Computed values

RPBE ΔSCF on r2SCAN+rVV10 geometries run on clean Cu(100), surface Cu atom (bonded to 9 Cu, and to W of the adsorbate; 0.3 Å below the adsorbate-free surface's top heavy atom) beside the adsorbed product of the step WCl5 → WCl4* + Cl*, adsorbed at an areal density of 0.99/nm² (remark: its lab check passed, but had no case like this; may be in another magnetic state; the product may have lower forms) finished: Cu 2p3/2 core-level binding energy relative to E_F (calibrated against one experimental peak) = 932.96 eV, Cu 2p3/2 BE shift from the substrate signal = 0.15 eV